2H-molybdenum(IV) sulfide [P63/mmc, #194], complex of a Re atom occupying a Mo lattice site and a C atom occupying a S lattice site, 2H polytype, at the measured lattice, charge -1, Cs symmetry, atom: the defect's C, with 1 Re and 2 Mo as neighbours by r2SCAN meta-GGA => on-site force constant along the stiffest axis (all other atoms fixed) 16.9 eV/Å², on-site IFC (intermediate axis, other atoms fixed) 15.1 eV/Å², lowest eigenvalue of the single-atom Hessian (all other atoms frozen) 14.0 eV/Å²